{"formula": "1L CuInP2S6 (CuInP2S6 structure type)", "case": "in a form with no polar shift, on the polar form's lattice", "xc": "HSE06 on r2SCAN+rVV10 geometries", "remark": "not checked against measurements", "ΔE relative to the polar state [meV per 10-atom cell]": 235.96}